Calculated properties

With HSE06 hybrid DFT, we obtain for interstitial O near the interface of SiO2 on Si0.75Ge0.25(001) strained to Si (1.7 Å into the Si0.75Ge0.25 from interface 1, bonded to 3 Si at charge +2, bonded to 2 Si at charge 0) (remark: one site in one model; a metastable level; its rebonding leaves an atom further out short of a bond; this method missed its lab check) a transition level above valence band of Si0.75Ge0.25 (+2/+1) of 0.16 eV, a transition level below conduction band of Si0.75Ge0.25 (+2/+1) of 0.75 eV, a transition level above valence band of amorphous SiO2 (+2/+1) of 3.90 eV and a transition level below conduction band of amorphous SiO2 (+2/+1) of 3.57 eV.